Crystal & Symmetry & Method & Remark & Alloy formation enthalpy from the Pnnm parent compounds SiN and SiP [meV per atom] \\
\hline
Si$_{8}$P$_{7}$N & Cm & vdW-DF2 & doubtful: the cell and its end members may not have kept one structure & 75.16 \\